DFT results

[HSE06] AlO₆SbZn₂ (R3, No. 146): calculated energy gap = 3.91 eV
[vdW-DF3-opt2] laitakarite (Bi₄Se₃), +2.4% [11-20] uniaxial strain: calculated energy gap = 0.00 eV